Simulation summary

Formula & Theory & Result \\
\hline
P-on-Ge substitutional defect with 5 Ti and 2 Ge neighbours in the amorphous Ti₀.₅₀(Si,Ge)0.50 overlayer on Si₀.₅Ge₀.₅ (contact sample 3, site 3) & PET-MAD (a learned potential, unrelaxed) & segregation energy from the bulk -1.08 eV \\
Si diffusion step in model C of non-crystalline SiO₂ (O-Si⁴⁺-O route around site 33, Si-O-Si bridges at 126° and 155°) & HSE06 (VASP, on relaxed structures) & energy change in the hop 0.190 eV \\
Σ5 (210) grain boundary in iridium with sulfur replacing the host atom at the spacious site & r²SCAN (our DFT code, on a learned potential's structure, mesh ang: 24) & segregation energy per defect -2.41 eV \\
Sb_Si at the a-Pt₀.₅₀Si₀.₅₀/Si contact (plane 2, site 1, 4 Si neighbours, sample 4) & a tunnelling model on HSE06 with spin–orbit coupling & log10 of the contact resistivity in Ω cm² -8.87 \\
Cu Σ9(221) GB with interstitial C (sites 1 and 3) and substitutional O (large-volume site) and S (small-volume site) & r²SCAN (our DFT code, on a learned potential's structure, mesh ang: 32) & segregation energy per defect -0.67 eV; boundary energy -1.37 J/m² \\
the insertion of GeH2 into H3Ge-GeH3 & CCSD(T) (PySCF, basis: cc-pV(T+d)Z) & insertion barrier 23.28 kJ/mol \\
a Σ3(112) grain boundary in Mo with S for its roomy atom, in a 2-fold cell & PET-MAD (a learned potential) & segregation energy per defect -0.86 eV; boundary energy 0.0200 J/m²; excess volume 0.541 Å \\
O hopping along Si⁰-Si²⁺-O at a Si(001)/SiO2 interface, model B (entry 35: Si-Si 2.42 Å, Si-O-Si 145°) at +2.0% strain & HSE06 (VASP, on relaxed structures, cutoff ev: 600, fock grid: Normal, mesh: 4) & energy change in the hop 5.97 eV \\
a (20-21) grain boundary in Ru with O in hole 1 and C for its roomy atom and S for its tight atom & r²SCAN (our DFT code, on a learned potential's structure) & specific resistance 1.021 fΩ m² \\
(112̄2) boundary between two Ru grains & LDA (CP2K, on a learned potential's structure, mesh ang: 28, transmission mesh ang: 130) & specific resistance 0.395 fΩ m² \\
P for Si in plane 2 (site 1, with 4 Si as neighbours) at a contact of amorphous Ti0.50Si0.50 on Si, sample 14 & HSE06 with spin–orbit coupling & segregation energy from the bulk -0.85 eV; shift of the electron barrier -0.110 eV \\
B diffusion (q = +1) via Si²⁺-Si³⁺-O at the SiO₂/Si(110) interface (model E, entry 42: d(Si-Si) = 2.34 Å, ∠Si-O-Si = 141°) & r²SCAN (VASP, relaxed, arrangements: 3) & energy change in the hop -0.260 eV \\
P hopping along O-Si⁴⁺-O at a Si(110)/SiO2 interface, model C (around 5: Si-O-Si 129° and 154°) at +2.4% strain & r²SCAN (VASP, relaxed, arrangements: 3) & energy change in the hop -0.420 eV \\
oxygen on Pd_ML/Au(111) exposed to 300 L O₂ at 600 K & r²SCAN (VASP) & adsorption energy of the last O atoms -1.45 eV; mean O adsorption energy -1.47 eV \\
a Σ5(310) grain boundary in Co with P in hole 2 and C for its roomy atom & r²SCAN (our DFT code, lead ang: 30, mesh ang: 32, transmission mesh ang: 130) & specific resistance 1.021 fΩ m² \\
Σ19(116) grain boundary in Mo with O in hole 3 and S for its roomy atom and O for its tight atom & PET-MAD (a learned potential) & segregation energy per defect -2.07 eV; boundary energy -1.38 J/m²; excess volume 1.12 Å \\
Ru (112̄4) grain boundary with substitutional C at the tight site & r²SCAN (our DFT code, on a learned potential's structure) & specific resistance 0.694 fΩ m² \\
As for Si in plane 2 (site 4, with 1 Ti and 4 Si as neighbours) at a contact of amorphous Ti0.50Si0.50 on Si, sample 15 & DFT (r2SCAN) & volume added by the dopant 3.68 Å³; energy left once the dopant is taken out 0.0010 eV; volume change left once the dopant is taken out, in size 0.34 Å³ \\
Σ11(113) Mo GB with O inserted interstitially at position 1 & DFT (r2SCAN) & excess volume 0.383 Å; specific resistance 0.984 fΩ m² \\
oxygen on W(110), after 30 L of O2 at 200 K & the mean of r²SCAN and BEEF-vdW & adsorption energy of the last O atoms -3.38 eV; mean O adsorption energy -3.86 eV \\
Sb_Si at the a-Mo₀.₃₃Si₀.₆₇/Si contact (plane 2, site 4, 4 Si neighbours, sample 2) & HSE06 with spin–orbit coupling & segregation energy from the bulk -1.00 eV; shift of the electron barrier -0.231 eV \\
B_Si defect at film site 8 of Si/a-Ti₀.₅₀Si₀.₅₀ interface sample 1 (coordination environment: 7 Ti, 1 Si) & r²SCAN (VASP, relaxed, k points: 4) & segregation energy from the bulk -0.66 eV; shift of the electron barrier 0.044 eV; volume added by the dopant -6.51 Å³ \\
molybdenum (110) surface with adsorbed O from an O₂ exposure of 10 × 10⁻⁶ Torr·s at 300 K & kinetic Monte Carlo on r²SCAN (VASP) & oxygen coverage 0.25 ML \\
reaction in which AlCl inserts into the bond between H₃Si and OH & CCSD(T) (PySCF, basis: cc-pV(T+d)Z) & reaction energy -117.52 kJ/mol \\